Computed values

Compound; Space group; Case; Method; Result
Ag2ScAlTe4; I-4; -; r2SCAN and r2SCAN+rVV10; static dielectric constant ε0 9.9
CaAuSn; Imm2; -; r²SCAN; "temperature coefficient of resistivity at 300 K 0.35 % per K; ρ(77 K) 7.1 μΩ·cm; 8 nm wire resistivity at 300 K along the best of three axes 43 μΩ·cm; current-weighted average electron MFP ⟨ℓ⟩ at 300 K 9.5 nm; τ_Drude (300 K) 11 fs; carrier thermal conductivity at 300 K according to the Wiedemann–Franz law 21 W/(m·K)"
CaGeF6; R-3; -; r²SCAN; "ΔE_hull 0.0 meV atom⁻¹; cohesive energy 4.71 eV/atom; mass density 3.28 g/cm^3"
Ca5Sn2P6; Pbam; at 600 K; r²SCAN; "phonon thermal conductivity 1.2 W/(m·K); phonon thermal conductivity of the isotopically pure crystal 1.2 W/(m·K); phonon thermal conductivity for a grain size of 100 nm 1.1 W/(m·K); phonon thermal diffusivity Dph 0.70 mm²/s; CV per unit volume 1.70 MJ/(m³ K); anharmonic phonon linewidth as a percentage of phonon frequency (weighted by heat capacity) 4.9"